Simulation summary

Within HSE06 hybrid DFT, CsKZnSiTe4 (I222) is found to have a frequency of the highest optical mode at Γ in the computed cell of 367.6 cm-1 and a ΔH_mix relative to Cs2ZnSiTe4 (I-42m) and K2ZnSiTe4 (I-42m) of 8.504 meV/atom.
HfZr2VN2 (Amm2) was studied in MACE-MPA-0 (machine-learned potential), where its frequency of the highest optical mode at Γ in the computed cell equals 468.7 cm-1.